First-principles data

DFT-r2SCAN predicts that tetragonal LaCu2P2 (space group I4/mmm) has a ΔE_f of -0.83 eV per atom.